First-principles data

Compound & Symmetry & Case & Theory & Result \\
\hline
B2Ga3P5 & R3m, no. 160 & zinc incorporated on the gallium sublattice (site 3 of 3), site fraction 1/9 & r²SCAN & length of lattice vector a 3.576 Å; lattice parameter c 44.95 Å; mean dopant–neighbour distance over the 4 closest atoms 2.280 Å; relative change in volume per atom -0.821 % \\
GaMg3Sn4 & Pmmm, no. 47 & - & r²SCAN & length of lattice vector a 4.331 Å; cell length b 4.512 Å; lattice parameter c 9.526 Å \\